Simulation summary

The etch step (*O)3SiF + HCl(g) → (*O)2SiClF + *OH (HCl breaking the Si-O back bond) on low-cristobalite SiO2(101) with 4.9 NH2 per square nanometre (simulation cell of 1.63 nm²) was studied in transition-state theory on r2SCAN+rVV10 (remark: this method missed its lab check on barriers; a proton is already shared or passed in the adsorbed state; the surface is metastable, as it has a lower form), where its log10 k (k in s⁻¹, reaction from the adsorbed state, 25 °C) equals -17.4, its log10 k (k in s⁻¹, reaction from the adsorbed state, 250 °C) equals -4.4 and its log10 k (k in s⁻¹, reaction from the adsorbed state, 600 °C) equals 2.5.